Calculated properties

- NbCuAl2 [#123], cobalt at the copper position, 1 out of 8: DFT (r2SCAN) density of states within about 0.4 eV of the Fermi energy 0.315 states/eV per atom, DOS spin polarization near EF -16.00 %, net μ_spin per cell 2.114 Bohr magnetons, largest local magnetic moment (spin contribution) 1.705 Bohr magnetons
- Mg9LaY2 [C2/m], neutral Mg vacancy (site 2 of 3), 36-atom cell, from the pure elements: OFR2 (remark: doubtful: it includes the strain energy of another functional's geometry) E_f 1.03 eV
- AgAlS2 [Pna21]: DFT (r2SCAN) length of lattice vector a 6.597 Å, unit-cell parameter b 8.006 Å, unit-cell parameter c 6.456 Å
- ZrW2O8, As substituting for O (1-fold site) in a sheet, 1 in 24: r2SCAN+rVV10 (remark: doubtful) VBM depth below vacuum 6.76 eV